phonons alone in PBEsol, at 300 K predicts that CHf₂Tl MAX phase has an electron mean free path λ (300 K) of 18.7 nm.